Computed values

methylated amorphous SiO2 (a model of SiOCH), with 2.8 Si-CH3 and 1.4 OH per nm², carrying the product of O-H* + Mo(NtBu)2(NMe2)2 → O-Mo(NtBu)2(NMe2)* + HNMe2, H2 adsorbed, 10 Pa gas pressure, 1.45 nm² cell / transition-state theory on HSE06-D3(BJ)//r2SCAN+rVV10 (remark: not checked against measurements; one patch of a glass that a learned potential made; the reference surface relaxed to a lower form; the slab may have a lower form) / base-10 logarithm of the equilibrium fractional coverage of the intact adsorbate at 250 °C, without reactions: -7.9
amorphous Al₂O₃ film surface with an areal OH density of 7.2/nm², WF6 adsorbed on a full inhibitor layer of acetic acid (bound by AcOH + OH* → C2H3O2* + H2O; 5.4 per nm²), less one molecule per cell,, 10 Pa gas pressure, 1.11 nm² cell / transition-state theory on rev-vdW-DF2//r2SCAN+rVV10 (remark: not checked against measurements; one patch of a glass that a learned potential made; the reference layer relaxed to a lower form; the slab has a lower form; with estimated vibrations) / base-10 logarithm of the equilibrium fractional coverage of the intact adsorbate at 400 °C, without reactions: -9.7
amorphous Ta₂O₅ film surface with an areal OH density of 4.7/nm², MoF6 adsorbed, 10 Pa gas pressure, 1.27 nm² cell / transition-state theory on rev-vdW-DF2//r2SCAN+rVV10 (remark: not checked against measurements; includes a surface proton's move; one patch of a glass that a learned potential made; the slab has a lower form) / base-10 logarithm of the equilibrium fractional coverage of the intact adsorbate at 250 °C, without reactions: -1.8
surface-chlorinated (1̄11)-oriented monoclinic HfO₂ carrying 2.3 terminally bound and 6.9 bridge-bonded Cl per nm², MoOCl4 adsorbed, 10 Pa gas pressure, 1.31 nm² cell / transition-state theory on ωB97M-V//r2SCAN+rVV10 (remark: not checked against measurements; includes the strain of a crowded layer) / base-10 logarithm of the equilibrium fractional coverage of the intact adsorbate at 250 °C, without reactions: -6.9
amorphous Si₃N₄ surface with 4.3 NH₂ nm⁻² and 4.3 NH nm⁻², MoO2Cl2 adsorbed on a full inhibitor layer of pinacolborane (bound by HBpin + H* → BC6H12O2* + H2; 1.7 per nm²), less one molecule per cell,, 10 Pa gas pressure, 1.16 nm² cell / transition-state theory on rev-vdW-DF2//r2SCAN+rVV10 (remark: not checked against measurements; one patch of a glass that a learned potential made; the slab has a lower form; with estimated vibrations) / base-10 logarithm of the equilibrium fractional coverage of the intact adsorbate at 400 °C, without reactions: -3.5
clean tungsten (110) surface, pentakis(dimethylamido)tantalum adsorbed on a full inhibitor layer of acetylacetone (enol) (bound by Hacac → C5H7O2* + ½ H2; 2.7 per nm²), 10 Pa gas pressure, 1.48 nm² cell / transition-state theory on r2SCAN+rVV10 (remark: not checked against measurements; with estimated vibrations) / base-10 logarithm of the equilibrium fractional coverage of the intact adsorbate at 250 °C, without reactions: -8.6
clean (100)-oriented TiN surface, tetrakis(dimethylamido)zirconium adsorbed on a full inhibitor layer of acetic acid (bound by AcOH → C2H3O2* + ½ H2; 5.6 per nm²), 10 Pa gas pressure, 1.78 nm² cell / transition-state theory on r2SCAN+rVV10 (remark: not checked against measurements; its electronic state is in doubt; with estimated vibrations) / base-10 logarithm of the equilibrium fractional coverage of the intact adsorbate at 250 °C, without reactions: -10.6
clean ruthenium (0001) surface, H2 adsorbed on a full inhibitor layer of acetylacetone (enol) (bound by Hacac → C5H7O2* + ½ H2; 2.5 per nm²), 10 Pa gas pressure, 1.57 nm² cell / transition-state theory on optB88-vdW//r2SCAN+rVV10 (remark: r2SCAN+rVV10 missed its lab check on layers' densities and losses; the adsorbed molecule has a nearly broken bond) / base-10 logarithm of the equilibrium fractional coverage of the intact adsorbate at 250 °C, without reactions: -8.2
H/Si(100)-(2×1) at one H per dimer atom, SiHCl3 adsorbed, 10 Pa gas pressure, 1.18 nm² cell / transition-state theory on ωB97M-V//r2SCAN+rVV10 (remark: not checked against measurements) / base-10 logarithm of the equilibrium fractional coverage of the intact adsorbate at 250 °C, without reactions: -9.0
Cu₂O(100) with 5.6 bridging OH/nm² (model of native copper oxide), HfCl4 adsorbed on a full inhibitor layer of bis(dimethylamino)dimethylsilane (bound by SiMe2(NMe2)2 + H* → SiC4H12N* + C2H7N; 1.4 per nm²), less one molecule per cell,, 10 Pa gas pressure, 1.43 nm² cell / transition-state theory on r2SCAN+rVV10 (remark: not checked against measurements; with estimated vibrations) / base-10 logarithm of the equilibrium fractional coverage of the intact adsorbate at 250 °C, without reactions: 0.0
clean platinum (111) surface, MoCl5 adsorbed on a full inhibitor layer of 3-hexyne (bound by hexyne → C6H9* + ½ H2; 3.0 per nm²), less one molecule per cell,, 10 Pa gas pressure, 1.67 nm² cell / transition-state theory on optB88-vdW//r2SCAN+rVV10 (remark: not checked against measurements; with estimated vibrations) / base-10 logarithm of the equilibrium fractional coverage of the intact adsorbate at 400 °C, without reactions: -1.5
clean copper (111) surface, methoxo(methyl)bis(methylcyclopentadienyl)hafnium adsorbed on a full inhibitor layer of acetic acid (bound by AcOH → C2H3O2* + ½ H2; 6.7 per nm²), 10 Pa gas pressure, 1.48 nm² cell / transition-state theory on optB88-vdW//r2SCAN+rVV10 (remark: not checked against measurements; with estimated vibrations) / base-10 logarithm of the equilibrium fractional coverage of the intact adsorbate at 250 °C, without reactions: -8.1
AlN(0001) with three NH₂ and one NH₃ per four surface Al atoms, bis(ethylcyclopentadienyl)ruthenium adsorbed, 10 Pa gas pressure, 1.00 nm² cell / transition-state theory on HSE06-D3(BJ)//r2SCAN+rVV10 (remark: not checked against measurements; crowded by its periodic images; the polar slab has an unscreened field) / base-10 logarithm of the equilibrium fractional coverage of the intact adsorbate at 250 °C, without reactions: -6.0
w-CoO(0001) with a bridging OH density of 5.7 × 10¹⁴ cm⁻² (Co native oxide model), acetylacetone (enol) adsorbed, 10 Pa gas pressure, 1.40 nm² cell / transition-state theory on optB88-vdW//r2SCAN+rVV10 (remark: not checked against measurements; this method nearly closes the oxide's gap) / base-10 logarithm of the equilibrium fractional coverage of the intact adsorbate at 250 °C, without reactions: -6.7